Formula	Case	Theory	Average first-shell bond length of Lu [Å]
wurtzite GaN with Lu on 33.3% of the cation sites	(0001) film at +3% biaxial strain, one quasi-random Ga32Lu16N48 cell	r2SCAN+rVV10	2.202